Compound, Case, Method, In-N distance to the leaving ligand in the reactant [Å], Total Wiberg-Mayer bond order to the leaving ligand, Relaxed force constant of the bond that breaks [N/m], Bader charge on the leaving ligand in the reactant [e], Electronic dissociation energy to unrelaxed fragments [kJ/mol]
gas-phase reaction InCl2(NHtBu) → InCl2 + NHtBu, -, PBE0-D3(BJ), 2.002, 0.95, 258, -0.43, 270
gas-phase reaction InH2(NMe2) → InH2 + NMe2, -, PBE0-D3(BJ), 2.019, 0.99, 294, -0.53, 272
gas-phase reaction InMe2(hmds) → InMe2 + hmds, hmds: bis(trimethylsilyl)amido, PBE0-D3(BJ), 2.087, 0.73, 211, -0.62, 361